{"formula": "cubic BAs", "sg": "F-43m", "case": "Li on B's site", "xc": "DFT-r2SCAN", "lithium Bader net charge at a total defect charge of 0 [e]": 0.84, "lithium Bader net charge at a total defect charge of -1 [e]": 0.79, "lithium Bader net charge at a total defect charge of -2 [e]": 0.78}